formula & symmetry & functional & remark & magnetic moment per atom [μB per atom] \\
\hline
MgSe & P42/mnm & DFT (r2SCAN) & - & 0.00 \\
Cu$_2$S (dicopper sulfide) & P4$_3$2$_1$2 & DFT (r2SCAN) & - & 0.00 \\
Ti$_{16}$CrAl$_{15}$ & P4/mmm & DFT (r2SCAN) & - & 0.12 \\
Mg$_3$Ga$_2$N$_4$ & C2/m & DFT (r2SCAN) & - & 0.00 \\
Nb$_2$MoO$_7$ & P2$_1$/c & r²SCAN+rVV10 & - & 0.00 \\
CrZn3P4 & P1 & r²SCAN+rVV10 & the magnetic order is undecided & 0.10 \\
Ba$_2$OsC$_2$ & P4$_1$22 & DFT (r2SCAN) & - & 0.00 \\
Co$_3$(AsO$_4$)$_2$ (cobalt orthoarsenate) & P-1 & r²SCAN+U & - & 0.00 \\
RhNb2O7 & C2221 & r²SCAN+rVV10 & the magnetic order is undecided & 0.10 \\
KBi2CuS4 & Cmc21 & r²SCANh & - & 0.00 \\
Sr$_2$TiO$_3$ & Immm & DFT (r2SCAN) & - & 0.00 \\
Li3MnAl3O7 & R3m & hybrid DFT (HSE06) & - & 0.00 \\
CsNdHgTe3 & Cmcm & r²SCAN+rVV10 & 4f moments left out & 0.00 \\
Mg$_2$SiO$_4$ (dimagnesium silicate) & P1 & DFT (r2SCAN) & - & 0.00 \\
MgV2(BO3)2 & Pnnm & r²SCAN+U & - & 0.00 \\
MgBeTe$_2$ & P3m1 & r²SCAN+rVV10 & - & 0.00 \\